Calculated properties

compound, space group, system, method, result
β-Si3N4, P63/m, "Al on Si's site next to interstitial O, charge 0, spin 1/2, about C1 symmetry, nucleus: N with 2 Si at 1.73 to 1.74 Å and 1 Al at 1.84 Å, 2.33 Å from the atom with the most spin", HSE06, PAW-sphere p spin population of the atom 0.269 electrons
GaN, F-43m, "Cd on Ga's site at the intrinsic stacking fault on (111), charge -1", r2SCAN, "Bader charge of Cd at the site nearest the fault plane 1.00 e; shortest interatomic distance from Cd at the site adjacent to the fault plane (closest site) 2.173 Å; Q_Bader(Cd), far from the fault 0.99 e; dNN(Cd) far from the fault 2.172 Å"